Formula, Space group, Functional, Enthalpy of formation [eV atom⁻¹], experiment
ZnCrO₄ (zinc chromium oxide), "Cmcm, orthorhombic", DFT (r2SCAN), -1.77, -
MgAl2O4 spinel, Fd-3m, hybrid DFT (HSE06), -3.10, "formation enthalpy -2299.3 kJ/mol, or -3.4044 eV/atom (spinel, 298 K)"